Task: estimate the B3LYP-D4/C-PCM with 12 explicit outer waters result for the aqueous species Ru(C6H5N3)(OH)(H2O)4²⁺ (octahedral, doublet, ligand bound by 1 ring N, protonated at ring N; ligand, in any protonation state: benzotriazole).
Answer: dav(Ru–N_ring) 2.028 angstrom, average Ru–O(hydroxide) bond length 1.950 angstrom, mean Ru–O(H2O) bond length 2.095 angstrom, number of hydrogen bonds accepted from the solute by outer-shell water molecules 9 and number of hydrogen bonds accepted from outer-sphere water molecules 3